DFT results

We ran DD-PBE0 on HSE06 geometries on N(O) in rutile SnO₂ (P4₂/mnm, #136) (charge +1, spin 1, about Cs symmetry, nucleus: Sn with 5 O at 1.97 to 2.07 Å and 1 N at 2.14 Å, 2.14 Å from the atom with the most spin) (remark: this charge is never the stable one) and found that its atomic spin population (Voronoi partitioning) is -0.009 electrons.
We ran PBEsol on HSE06 geometries on Vac(O)-Vac(O) in hafnium oxide HfO₂ (Pca2₁, #29) (charge +1, spin 1/2, on the O site with 3 Hf at a mean 2.10 Å and the O site with 4 Hf at a mean 2.18 Å, about C1 symmetry, nucleus: Hf with 6 O at 2.04 to 2.22 Å, 6.5 Å from the atom with the most spin) (remark: the electron may be partly the host's own) and found that its atomic spin population (Voronoi partitioning) is 0.083 electrons.